{"compound": "Hf2Mo2C3", "space_group": "R3m, no. 160", "system": "+3% biaxial strain in the (11-20) plane", "method": "PBE", "unit-cell parameter a [angstrom]": 3.275, "lattice parameter c [angstrom]": 30.82, "calculated density [g/cm^3]": 10.44, "nearest-neighbor distance averaged over all atoms [angstrom]": 2.179, "shortest C–X distance (X in the first shell) [angstrom]": 2.045, "longest C–X distance (X = first-shell neighbor) [angstrom]": 2.416}
{"compound": "Al3B2As3Bi2", "space_group": "R3m, no. 160", "system": "at 4 GPa", "method": "PBE", "DOS within ~0.2 eV of EF [states/eV per atom]": 0.111}